rhombohedral ZrPu3Rb4S8 in R-3m by r2SCAN+rVV10 => average Bader charge of Rb 0.79 e, average Bader charge of Pu 1.74 e, average Bader charge of Zr 2.14 e, average Bader charge of S -1.32 e
orthorhombic Al22Mo5 in Fdd2 by r²SCAN => average Bader charge of Mo -2.26 e, average Bader charge of Al 0.51 e